| crystal | space group | system | theory | remark | result | measured |
|---|---|---|---|---|---|---|
| HfRhGe | P-62m | uniaxial strain ε = -2% along [0001] | PBE | - | electronic DOS in a window of about ±0.2 eV centered on the Fermi energy 0.751 states/eV per atom; ΔE vs. the undeformed cell 2.594 meV atom⁻¹; uniaxial normal stress (compression negative) -2.412 GPa | - |
| CoPd | R-3m | - | PBEsol | - | electronic DOS in a window of about ±0.2 eV centered on the Fermi energy 1.098 states/eV per atom; Fermi velocity averaged over the Fermi surface 3.564 10⁵ m/s; spin polarization near the Fermi level -74.06 %; maximum site-projected spin moment 1.982 μ_B | CoPd (phase not stated): ordered moment = 2 μB (for Co, neutron diffraction) |
| ZnAl | Fd-3m | - | PBEsol | - | electronic DOS in a window of about ±0.2 eV centered on the Fermi energy 0.351 states/eV per atom; Fermi velocity averaged over the Fermi surface 13.38 10⁵ m/s | - |
| HfSnSe4 | Cmmm | - | PBEsol | - | electronic DOS in a window of about ±0.2 eV centered on the Fermi energy 0.184 states/eV per atom; relative energy E<sub>rel</sub> (reference: R-3m structure) -38.06 meV atom⁻¹ | - |
| AlB2-type vanadium diboride | P6/mmm | uniaxial strain ε = -0.8% along [1-100] | WC | - | electronic DOS in a window of about ±0.2 eV centered on the Fermi energy 0.412 states/eV per atom; Fermi velocity averaged over the Fermi surface 4.828 10⁵ m/s | - |
| GeSn<sub>4</sub>C<sub>5</sub> | R3m | - | LDA | - | electronic DOS in a window of about ±0.2 eV centered on the Fermi energy 0.157 states/eV per atom | - |
| ZrTiNbN<sub>3</sub> | Imm2 | - | rSCAN | - | electronic DOS in a window of about ±0.2 eV centered on the Fermi energy 0.390 states/eV per atom | - |
| VNbN<sub>2</sub> | P3m1 | at 6 GPa | r²SCAN | - | electronic DOS in a window of about ±0.2 eV centered on the Fermi energy 0.461 states/eV per atom; Fermi velocity averaged over the Fermi surface 2.854 10⁵ m/s | - |
| NbNBr | Pmn2<sub>1</sub> | - | r²SCAN | - | electronic DOS in a window of about ±0.2 eV centered on the Fermi energy 0.420 states/eV per atom | - |
| Ta<sub>5</sub>W<sub>3</sub> | Im-3m | - | r²SCAN+rVV10 | - | electronic DOS in a window of about ±0.2 eV centered on the Fermi energy 0.901 states/eV per atom | - |
| Zn<sub>2</sub>Al<sub>5</sub> | C2/m | (001) in-plane biaxial strain of +1.5% | r²SCAN | - | electronic DOS in a window of about ±0.2 eV centered on the Fermi energy 0.343 states/eV per atom; direction-averaged in-plane stress σ<sub>ip</sub> (positive for tension) 2.312 GPa | - |
| HfZr<sub>2</sub>VN<sub>4</sub> | P4mm | (001) in-plane biaxial strain of +2% | PBEsol | - | electronic DOS in a window of about ±0.2 eV centered on the Fermi energy 0.527 states/eV per atom; spin polarization near the Fermi level 35.80 %; maximum site-projected spin moment 1.324 μ_B | - |
| CuVSSe | Pmm2 | - | LAK | - | electronic DOS in a window of about ±0.2 eV centered on the Fermi energy 0.174 states/eV per atom; Fermi velocity averaged over the Fermi surface 2.987 10⁵ m/s; spin polarization near the Fermi level 100 %; maximum site-projected spin moment 1.995 μ_B | - |
| L10 NiFe | P4/mmm | uniaxial strain ε = +3% along [001] | LDA | - | electronic DOS in a window of about ±0.2 eV centered on the Fermi energy 0.794 states/eV per atom; Fermi velocity averaged over the Fermi surface 3.756 10⁵ m/s; spin polarization near the Fermi level -7.07 %; maximum site-projected spin moment 2.250 μ_B; ΔE vs. the undeformed cell 6.761 meV atom⁻¹; uniaxial normal stress (compression negative) 7.051 GPa | unstrained Fe0.5Ni0.5 (alloy, Fm-3m): ordered moment = 2.6 μB (for Fe, neutron diffraction and magnetometry) |
| K<sub>2</sub>BiNbS<sub>6</sub> | P4/m | at 6 GPa | AM05 | doubtful | electronic DOS in a window of about ±0.2 eV centered on the Fermi energy 0.124 states/eV per atom | - |
| MnFe<sub>6</sub>Co | P4/mmm | (001) in-plane biaxial strain of -0.5% | PBEsol | - | electronic DOS in a window of about ±0.2 eV centered on the Fermi energy 0.927 states/eV per atom; spin polarization near the Fermi level 28.11 %; maximum site-projected spin moment 2.276 μ_B | - |
| Ta2CSi | R-3m | - | PBEsol | - | electronic DOS in a window of about ±0.2 eV centered on the Fermi energy 0.645 states/eV per atom; Fermi velocity averaged over the Fermi surface 5.169 10⁵ m/s | - |
| WMoCuAl<sub>5</sub> | P4/mmm | (001) in-plane biaxial strain of -0.8% | PBEsol | doubtful | electronic DOS in a window of about ±0.2 eV centered on the Fermi energy 0.128 states/eV per atom | - |
| SiGe | I-4m2 | - | PBE | - | electronic DOS in a window of about ±0.2 eV centered on the Fermi energy 0.362 states/eV per atom; Fermi velocity averaged over the Fermi surface 13.19 10⁵ m/s | - |
| L12 Ni3Ge | Pm-3m | - | r²SCAN | doubtful | electronic DOS in a window of about ±0.2 eV centered on the Fermi energy 0.485 states/eV per atom | - |
| C15 Pt<sub>2</sub>Y | - | - | r²SCAN | - | electronic DOS in a window of about ±0.2 eV centered on the Fermi energy 0.520 states/eV per atom; Hill-averaged shear modulus G<sub>H</sub> 80.29 GPa; aggregate Young's modulus Y (VRH) 209.5 GPa; C<sub>11</sub> 260.2 GPa; C<sub>12</sub> 138.0 GPa; C<sub>44</sub> 96.35 GPa | - |
| Ti<sub>2</sub>SiGe | Pmmm | uniaxial strain ε = +0.8% along [100] | r²SCAN | - | electronic DOS in a window of about ±0.2 eV centered on the Fermi energy 0.517 states/eV per atom | - |
| Hf<sub>2</sub>Au | I4/mmm | (001) in-plane biaxial strain of +1.5% | PBE | - | electronic DOS in a window of about ±0.2 eV centered on the Fermi energy 0.405 states/eV per atom; Fermi velocity averaged over the Fermi surface 4.381 10⁵ m/s; ΔE vs. the undeformed cell 4.062 meV atom⁻¹; direction-averaged in-plane stress σ<sub>ip</sub> (positive for tension) 2.188 GPa | - |
| beta-Bi<sub>2</sub>Pd | - | uniaxial strain ε = -3.6% along [110] | PBE+D3(BJ) | - | electronic DOS in a window of about ±0.2 eV centered on the Fermi energy 0.402 states/eV per atom; Fermi velocity averaged over the Fermi surface 9.020 10⁵ m/s; uniaxial normal stress (compression negative) -1.859 GPa | - |